Simulation summary

We ran DFT (r2SCAN) on the 193Ir Mössbauer spectrum of IrRu₂W (Amm2) and found that its QS(Ir) is -1.53 mm/s, its principal EFG component V_zz at the Ir site is -9.87 ×10²¹ V/m² and its Ir-site field-gradient asymmetry parameter is 0.18.
When the 197Au Mössbauer spectrum of AuHgS₂Tl (P2/c) is calculated with r2SCAN+rVV10, the QS(Au) is -5.83 mm/s, the principal EFG component V_zz at the Au site is -54.8 ×10²¹ V/m² and the Au-site field-gradient asymmetry parameter is 0.12.
We ran DFT (r2SCAN) on the 197Au Mössbauer spectrum of AuNb₃Ta₄ (Pmmm) and found that its QS(Au) is 1.73 mm/s, its principal EFG component V_zz at the Au site is 15.9 ×10²¹ V/m² and its Au-site field-gradient asymmetry parameter is 0.39.
We ran DFT (r2SCAN) on the 193Ir Mössbauer spectrum of IrSc₄Zn₃ (P4/mmm) and found that its QS(Ir) is -0.22 mm/s.
We ran DFT (r2SCAN) on the 193Ir Mössbauer spectrum of Cu₂IrZr (I4/mmm) and found that its QS(Ir) is -4.72 mm/s, its principal EFG component V_zz at the Ir site is -30.6 ×10²¹ V/m² and its Ir-site field-gradient asymmetry parameter is 0.00.
When the 193Ir Mössbauer spectrum of IrLaSi (P6₃/mmc) is calculated with DFT (r2SCAN), the QS(Ir) is 3.38 mm/s, the principal EFG component V_zz at the Ir site is 21.9 ×10²¹ V/m² and the Ir-site field-gradient asymmetry parameter is 0.00.
When the 193Ir Mössbauer spectrum of BiCuIrO₆ (Pc) is calculated with DFT (r2SCAN), the QS(Ir) is -2.40 mm/s, the principal EFG component V_zz at the Ir site is -13.7 ×10²¹ V/m² and the Ir-site field-gradient asymmetry parameter is 0.95.
When the 197Au Mössbauer spectrum of AuBaCaZn (Amm2) is calculated with DFT (r2SCAN), the QS(Au) is -1.85 mm/s, the principal EFG component V_zz at the Au site is -17.4 ×10²¹ V/m² and the Au-site field-gradient asymmetry parameter is 0.06.
We ran DFT (r2SCAN) on the 197Au Mössbauer spectrum of Au₂Pd₈S (P1̄) and found that its QS(Au) is 0.26 mm/s, its principal EFG component V_zz at the Au site is 2.31 ×10²¹ V/m² and its Au-site field-gradient asymmetry parameter is 0.51.
When the 193Ir Mössbauer spectrum of Sr8IrAu2 (C2/m) is calculated with r2SCAN+rVV10, the QS(Ir) is 0.68 mm/s, the principal EFG component V_zz at the Ir site is 3.98 ×10²¹ V/m² and the Ir-site field-gradient asymmetry parameter is 0.84.
When the 193Ir Mössbauer spectrum of B₂GdIr₃ (P6/mmm) is calculated with DFT (r2SCAN), the QS(Ir) is 0.90 mm/s, the principal EFG component V_zz at the Ir site is 5.76 ×10²¹ V/m² and the Ir-site field-gradient asymmetry parameter is 0.23.
When the 197Au Mössbauer spectrum of As₂AuPd₈ (C2/m) is calculated with DFT (r2SCAN), the QS(Au) is 0.22 mm/s, the principal EFG component V_zz at the Au site is 1.93 ×10²¹ V/m² and the Au-site field-gradient asymmetry parameter is 0.77.
We ran r2SCAN+rVV10 on the 197Au Mössbauer spectrum of AuHgI₆Rb₂ (C2/m) and found that its QS(Au) is 1.69 mm/s, its principal EFG component V_zz at the Au site is 15.9 ×10²¹ V/m² and its Au-site field-gradient asymmetry parameter is 0.03.
When the 197Au Mössbauer spectrum of AuBa₆Rh (C2/m) is calculated with r2SCAN+rVV10, the QS(Au) is 0.57 mm/s, the principal EFG component V_zz at the Au site is 5.33 ×10²¹ V/m² and the Au-site field-gradient asymmetry parameter is 0.21.
We ran r2SCAN+rVV10 on the 197Au Mössbauer spectrum of AuTaTe₅ (Cmcm) and found that its QS(Au) is 0.97 mm/s, its principal EFG component V_zz at the Au site is 8.76 ×10²¹ V/m² and its Au-site field-gradient asymmetry parameter is 0.50.
When the 197Au Mössbauer spectrum of Au₂PuZn₃ (P6/mmm) is calculated with DFT (r2SCAN), the QS(Au) is -1.37 mm/s, the principal EFG component V_zz at the Au site is -12.9 ×10²¹ V/m² and the Au-site field-gradient asymmetry parameter is 0.00.